First-principles data

Q: What does r2SCAN give for Pd6Ca2P (#166)?
A: The theoretical band gap is 0.00 eV.

Q: What does r2SCAN give for BiZr2 (#63)?
A: The states at the Fermi level per eV per atom of its element (Zr 4d) is 0.90, the states at the Fermi level per eV per atom of its element (Bi 6s) is 0.023 and the states at the Fermi level per eV per atom of its element (Bi 6p) is 0.11.

Q: What does HSE06 give for MnHg3Te4 (#215)?
A: The theoretical least direct gap is 0.80 eV.

Q: What does r2SCAN give for MnHgCu2Se4 (#121)?
A: The nearest neighbours (Cu–Se) is 2.39 Å, the nearest neighbours (Mn–Se) is 2.44 Å and the nearest neighbours (Hg–Se) is 2.67 Å.